Simulation summary

transition-state theory on HSE06-D3(BJ)//r²SCAN+rVV10 gives the reaction O-Ga(NMe2)2* + H → O-Ga(NMe2)(NMeCH2)* + H2 (hydrogen abstraction by a radical; following O-H* + Ga(NMe2)3 → O-Ga(NMe2)2* + HNMe2; the grafted Ga is bonded to one O and one OH of the surface) on α-cristobalite SiO₂(101) with 4.9 single Si-OH groups per nm² (1.63 nm² surface cell) (remark: not checked against measurements) a log10(rate/s⁻¹) per free site from the gas at 1 Torr, 100 °C of 5.0, a log10(rate/s⁻¹) per free site from the gas at 1 Torr, 200 °C of 5.1, a log10(rate/s⁻¹) per free site from the gas at 1 Torr, 300 °C of 5.1 and a log10(rate/s⁻¹) per free site from the gas at 1 Torr, 400 °C of 5.2.